Simulation summary

Crystal	Symmetry	Case	Method	Largest local magnetic moment (spin contribution) [Bohr magnetons]
NiCoIr$_{2}$	I4/mmm	-	HISS	2.309
zircon-type VHoO$_{4}$	-	(110) surface plane, slab thickness = 10.0 Å	GGA-PBEsol	3.887
NiPtCoFe	I-4m2	(100) surface plane, slab thickness = 5.5 Å	HSE	3.439
MnCdNa$_{2}$Cl$_{6}$	R3	-	r²SCAN	4.532